Q: What does r2SCAN+rVV10 give for polar o-ZrO₂ with 12.5% of the cations replaced by Ce (stress-free, one quasi-random Zr28Ce4O64 cell, uniform polarization reversal with oxygen crossing the cation planes, through Pbcm) (remark: this method missed its lab check; real films switch at far lower fields)?
A: The Ec (intrinsic, max. path slope, forward) is 12.6 MV/cm and the intrinsic Ec from the steepest slope of the path (backward) is 12.6 MV/cm.

Task: estimate the r2SCAN+rVV10 result for a gain peak (mostly the antisymmetric N-H stretch of hydrogen-bonded NH2 bonded to Si) in the infrared difference spectrum (after less before, reacting groups only, field normal to the surface, 20 cm-1 line width) of the step N-H* + Hf(NEtMe)4 → N-Hf(NEtMe)3* + HNEtMe on β-Si₃N₄(0001) with 6.0 NH₂/nm² and 6.0 NH/nm² (1.5 nm² cell) (remark: not checked against measurements; the product may have lower forms).
Answer: height-matched single-line IR intensity gained per simulation cell 18 km/mol

Task: estimate the r2SCAN with semicore states result for an O atom (bonded to 3 In at 2.08 to 2.10 Å) in amorphous In2O3 (defect-free, quenched sample 1) (remark: such values missed their lab check; a learned potential made the glass).
Answer: C_Q (e²qQ/h) of ¹⁷O -2.29 MHz

Q: What does rev-vdW-DF2 give for SiHBr on the Si-terminated (10-12) surface of TaSi₂ (remark: the surface itself rearranges)?
A: The net charge of the adsorbed species by Bader analysis is -0.41 e, the adsorbate-induced work function change, one adsorbate per 1.53 nm² is 0.03 eV and the upper end of the adsorbate's harmonic vibrational spectrum is 1460 cm^-1.

Q: What does DFT-r2SCAN give for an In atom (bonded to 6 O; 3.52 Å from the defect) at an O vacancy (charge 0; the missing O was bonded to 3 In; nearest metals In at 1.9 Å, In at 2.0 Å, In at 2.3 Å, In at 3.5 Å and In at 3.8 Å) in amorphous In-Ga-Zn-O (In:Ga:Zn = 10:1:1) (remark: such values missed their lab check, which had only other elements; a learned potential made the glass; it may ionize in a larger cell)?
A: The QCC C_Q for In-115 is -65 MHz and the EFG asymmetry parameter η is 0.65.

Q: What does harmonic transition-state theory on RPBE//rev-vdW-DF2 give for Ni(CO)* → Ni* + CO* on the Ni(111) surface (remark: the saddle has no imaginary mode on a rigid slab)?
A: The lg(k_fwd/s⁻¹) at 200 °C is 12.6, the lg(k_fwd/s⁻¹) at 300 °C is 12.6, the lg(k_fwd/s⁻¹) at 400 °C is 12.6 and the log10 of the reverse reaction rate per site in s⁻¹ at unit coverages and 300 °C is 11.1.

Q: What does DFT-r2SCAN give for the (-112) twin grain boundary in monoclinic ZrO₂ (remark: not checked against measurements; a lower structure may exist; may depend on the cell's size)?
A: The γGB is 1.321 J m⁻² and the excess volume per unit area is 0.45 Å.

Q: What does DFT-r2SCAN give for the bcc Mo Σ13 (431)[-111] symmetric tilt grain boundary containing O (one solute atom per 1.01 nm²) (remark: this method missed its lab check)?
A: The segregation energy at the most stable site, relative to an interstitial site in bulk Mo (negative = favorable segregation) is -2.27 eV.

Q: What does transition-state theory on rev-vdW-DF2//r2SCAN+rVV10 give for the reaction O-H* + MoOF4 → O-MoOF3* + HF at a full inhibitor layer of (dimethylamino)trimethylsilane (bound by SiMe3(NMe2) + H* → SiC3H9* + C2H7N; 2.7 per nm²), less one molecule per cell, on amorphous Al2O3 with 7.2 OH per nm² (1.11 nm² cell, gas at 10 Pa) (remark: not checked against measurements; one patch of a glass that a learned potential made; the slab has a lower form; with estimated vibrations)?
A: The log10(r_net / s⁻¹) per site at 250 °C, competing reactions neglected is 4.2, the log10(r_net / s⁻¹) per site at 400 °C, competing reactions neglected is 3.6 and the log10(r_net / s⁻¹) per site at 550 °C, competing reactions neglected is 3.0.

Q: What does r2SCAN+rVV10 give for XeF₂ on the α-cristobalite SiO₂(101) facet with 4.9 Si–CH₃ moieties per nm² (coverage 0.61 per nm², intact) (remark: at best metastable, as a reacted form is lower in r2SCAN+rVV10)?
A: The surface deformation energy is 0.04 eV, the E_def(adsorbate) is 0.00 eV, the adsorbate-surface interaction energy relative to the deformed fragments is -0.34 eV, the Ec^nl contribution to E_ads is -0.20 eV, the change in vibrational zero-point energy (ZPE) due to adsorption is 0.01 eV and the highest normal-mode wavenumber of the adsorbate in the harmonic approximation is 536 cm^-1.

Task: estimate the r2SCAN-D4//PBE0-D3(BJ) result for the gas-phase reaction GeCl4 + H2O → GeCl3(OH) + HCl (remark: not checked against measurements).
Answer: 298 K reaction enthalpy 22.8 kJ/mol

Q: What does CCSD(T)//ωB97X-D3(BJ) give for the gas-phase dissociation Ta(OEt) → Ta + OEt (remark: not checked against measurements; includes a large, rough spin-orbit shift; spin-contaminated; an atom's spin-orbit lowering may be too small; a structure keeps a stray imaginary mode)?
A: The dissociation energy at 0 K is 4.45 eV.

Task: estimate the harmonic transition-state theory on rev-vdW-DF2 result for c-[C(CH₂CH₃)(O)CHCHCHCH]* + O* → c-[C(CH₂CH₃)(O)CHCCHCH]* + OH* on Rh(211) (remark: this method missed its lab check on barriers).
Answer: log10 of the reverse reaction rate per site in s⁻¹ at unit coverages and 300 °C 6.6

Q: What does LDA + Kubo-Greenwood on PBEsol geometries give for Ru₅₄Ta₃₆N₁₀ in amorphous form (melt-quenched, atoms at rest) (remark: the same calculation in r2SCAN missed its lab check on glasses; a learned potential made the glass)?
A: The resistivity at 0 K is 148 micro-ohm cm.

Q: What does DFT-r2SCAN give for an O atom (bonded to 2 Ga and 2 Zn; to 1 Ga and 2 Zn without the defect; 3.82 Å from the defect) at an O vacancy (charge +2; the missing O was bonded to 1 In, 2 Ga and 1 Zn; nearest metals Ga at 1.9 Å, Ga at 2.0 Å, Zn at 2.1 Å, In at 2.5 Å and Zn at 3.7 Å) in amorphous InGaZnO4 of low density (5.24 g/cm³) (remark: not checked against measurements; a learned potential made the glass; includes a lasting rearrangement of the glass; without the cell's charged background, about 0.2 eV higher per unit of positive charge; with the core hole its sign may differ)?
A: The initial-state chemical shift of the O 1s binding energy from its mean in the defect-free film is 0.04 eV and the defect-induced initial-state shift in the O 1s binding energy of the same atom is -0.03 eV.

Task: estimate the optB86b-vdW on r2SCAN geometries result for a Cuᵢ center in Ta₂C (No. 164) (remark: not checked against measurements).
Answer: E_sol(Cu) vs. bulk Cu 4.10 eV